Within LDA, Mo2S3Te in P-6m2 (P3m1 order with 12% unlike pairs) (remark: doubtful: it includes the strain energy of another functional's geometry) is found to have a ΔE relative to the P3m1 ordered structure (14% unlike pairs) of 9.746 meV atom⁻¹.